Computed values

r²SCAN with semicore states predicts that a Zn atom (bonded to 5 O at 2.00 to 2.10 Å) in amorphous In-Zn-O with In:Zn = 1:5 (non-defective cell, melt-quench realization 5) (remark: such values missed their lab check; a learned potential made the glass) has a C_Q(⁶⁷Zn) of 7.4 MHz.